DFT results

compound, symmetry, functional, remark, result
CsTlSc2Br8, R-3, r2SCAN+rVV10 shifted to the HSE06 gap, -, n∞ 1.83; optical dielectric constant 3.34; real part of the complex refractive index at 589 nm 1.88; long-wavelength birefringence 0.005; birefringence Δn at 589 nm 0.006; Vd 23
CuNiF4, Pc, r2SCAN+U, -, magnitude of the Ni quadrupole coupling constant 0.898 MHz; highest-frequency Ni NQR line 0.486 MHz
ReH6Cl12, "P-1, triclinic", r2SCAN+rVV10, -, electron density-of-states effective mass 7.0 mₑ; effective DOS Nc (T = 300 K) 4.6e+20 cm⁻³; gap to the next-higher conduction band in the same spin channel 0.01 eV; separation between Ec↑ and Ec↓ 0.36 eV; valence-band hole effective mass 4.6 mₑ; hole density-of-states effective mass 4.7 mₑ
ZrTa4Nb5, "P4/mmm, tetragonal", DFT-r2SCAN, -, unscreened plasma frequency 6.44 eV; root mean square (RMS) electron velocity on the Fermi surface 4.54 ×10⁵ m/s; bulk resistivity × electron mean free path 5.80 ×10⁻¹⁶ Ω m²; lowest plasma frequency ωp 4.54 eV; maximum plasma frequency 7.20 eV; resistivity–mean free path product along the best axis 4.61 ×10⁻¹⁶ Ω m²
DyPaMoO6, "P42nm, tetragonal", r2SCAN shifted to the HSE06 gap, 4f levels left out, calculated onset energy in excess of the band gap Eg 0.06 eV; direct-transition absorption onset at α = 10 × 10⁴ cm⁻¹ 1.97 eV; 589 nm absorption coefficient due to k-conserving transitions 13 per μm; photovoltaic efficiency limit of a 0.5 μm film from direct optical transitions 18.7 %
NaHg5, Cmmm, DFT-r2SCAN, -, density of states at the Fermi level 0.34 per eV per atom
Ni8In2As, "P4/mmm, tetragonal", DFT-r2SCAN, -, shear modulus of elasticity 63.5 GPa; Young modulus 170 GPa; Poisson ratio (ν) 0.34; density ρ 9.18 g/cm^3; bulk modulus 174 GPa; universal anisotropic index 0.94
NaSCN·2H2O, "C2/c, monoclinic", r2SCAN+rVV10, -, pressure derivative of the band gap 129 meV/GPa; calculated band gap volume deformation potential -2.37 eV; calculated hydrostatic deformation potential of the lowest direct gap (dE/d ln V) -2.47 eV; bulk modulus 18.5 GPa
C20H15ClN2O, "P-1, triclinic", r2SCAN+rVV10, -, mean Bader atomic volume of carbon 10.3 Å^3; mean Bader atomic volume of hydrogen 5.7 Å^3; mean Bader atomic volume of oxygen 17.5 Å^3; mean Bader atomic volume of nitrogen 12.9 Å^3; mean Bader atomic volume of chlorine 35.9 Å^3
CaCo3(P2O7)2, "P21/c, monoclinic", r2SCAN+U, -, occupation n_3d per Co atom 7.2; Co 3d-band center vs. VBM (occupied states) -2.36 eV; occupation n_3p per P atom 1.1; P 3p-band center vs. VBM (occupied states) -6.15 eV; occupation n_2p per O atom 5.1; O 2p-band center vs. VBM (occupied states) -3.81 eV
CaFe5As3, "P21/m, monoclinic", DFT-r2SCAN, -, ε1 at 633 nm 3.1; imaginary part of the dielectric function at 633 nm 18
Y2Pd4CuP3, "P-4m2, tetragonal", DFT-r2SCAN, -, mean Bader atomic volume of yttrium 15.2 Å^3; mean Bader atomic volume of palladium 17.8 Å^3; mean Bader atomic volume of copper 13.1 Å^3; mean Bader atomic volume of phosphorus 17.5 Å^3
CmH2Br, "R-3m, rhombohedral", r2SCAN+rVV10, -, average QTAIM atomic volume of Cm 18.2 Å^3; mean Bader atomic volume of hydrogen 7.5 Å^3; mean Bader atomic volume of bromine 32.9 Å^3
CaP2, "P21/c, monoclinic", DFT-r2SCAN, -, hull distance 45 meV/atom; cohesive energy 3.86 eV atom⁻¹; density ρ 2.56 g/cm^3
Ba3Ge2Te6, "I4/mmm, tetragonal", r2SCAN+rVV10, -, interband part of Im ε(ω) at a photon energy of 3 eV 3.8; interband part of Im ε(ω) at a photon energy of 5 eV 8.9
Ba4TbSbO8, "Cmmm, orthorhombic", DFT-r2SCAN, -, electron effective mass along the a axis 0.50 mₑ; electron effective mass along the c axis 0.50 mₑ; electron effective mass along the b axis 0.80 mₑ